Simulation summary

- ZrTiN2 (space group P4/mmm): GGA-PBEsol N(E) within ~0.2 eV of E_F 0.428 states/eV per atom, ⟨v_F⟩ 7.119 10⁵ m/s
- SnMoSSe3 (space group P3m1): r2SCAN+rVV10 N(E) within ~0.2 eV of E_F 0.293 states/eV per atom
- 3C-silver, uniaxial strain ε = +1.5% along [110]: SCC-DFTB (tight binding) N(E) within ~0.2 eV of E_F 0.337 states/eV per atom, ⟨v_F⟩ 11.65 10⁵ m/s, ΔE vs. the undeformed cell -1.076 meV atom⁻¹, σ (uniaxial, tension positive) -0.135 GPa
- TiSnPb2Se6 (space group No. 25): GGA-PBEsol N(E) within ~0.2 eV of E_F 0.149 states/eV per atom
- CoW5 (space group No. 65), under 7.5 GPa pressure: r2SCAN+rVV10 N(E) within ~0.2 eV of E_F 0.592 states/eV per atom, degree of spin polarisation around E_F 6.88 %, max. atomic spin moment m_s 1.781 μB
- Pb4SiC3 (space group P3m1): rev-vdW-DF2 N(E) within ~0.2 eV of E_F 0.327 states/eV per atom
- L12 AuPd3 (space group No. 221): r2SCAN meta-GGA N(E) within ~0.2 eV of E_F 1.171 states/eV per atom
- TiSiP2I2 (space group Pm), at 2 GPa: DFT-LDA N(E) within ~0.2 eV of E_F 0.327 states/eV per atom
- GaInSb2N4 (space group No. 6): DFT-LDA N(E) within ~0.2 eV of E_F 0.099 states/eV per atom
- PdPtCo2Si2 (space group No. 115), +4.5% uniaxial deformation along [001], cell otherwise fixed: r2SCAN meta-GGA N(E) within ~0.2 eV of E_F 0.523 states/eV per atom
- Pt2Co3Mn3 (space group No. 99): DFT-LDA (remark: not the ground state) N(E) within ~0.2 eV of E_F 1.485 states/eV per atom, degree of spin polarisation around E_F -21.49 %, max. atomic spin moment m_s 3.156 μB
- indium arsenide (space group No. 123): GGA-PBEsol (remark: doubtful) N(E) within ~0.2 eV of E_F 0.439 states/eV per atom, ⟨v_F⟩ 12.12 10⁵ m/s
- Nb2TiHf2N5 (space group No. 71), +1.5% isotropic strain within the (010) plane: LDA (VWN) N(E) within ~0.2 eV of E_F 0.437 states/eV per atom
- ordered Hf0.5Ti0.5N (space group No. 187): PW91 N(E) within ~0.2 eV of E_F 0.284 states/eV per atom
- TaZrSi2 (space group No. 47): r2SCAN meta-GGA N(E) within ~0.2 eV of E_F 0.487 states/eV per atom, ⟨v_F⟩ 6.086 10⁵ m/s
- NiNa5SN2 (space group No. 123): r2SCAN meta-GGA N(E) within ~0.2 eV of E_F 0.515 states/eV per atom, degree of spin polarisation around E_F 100 %, max. atomic spin moment m_s 0.589 μB